Simulation summary

| compound | case | theory | remark | surface excess stress per side of the slab, parallel to the 5.01 Å cell axis (negative if compressive) [N/m] | half the slab's total excess 2D stress perpendicular to the 5.01 Å lattice vector (tensile positive) [N/m] | magnitude of the excess stress σxy per face (x along the 5.01 Å cell edge) [N/m] |
|---|---|---|---|---|---|---|
| a free-standing (001) film of 2 cation layers cut from polar orthorhombic (Pca21) HfO2 | polar axis c, with 1 × (F⁻ added on the positive face and O replaced by F on the negative face) per 26 Å² cell, faces named by its polarization as cut | r2SCAN+rVV10 | not checked against measurements; the film left that phase as it relaxed, and what it became depends on the search | -0.37 | -1.25 | 1.04 |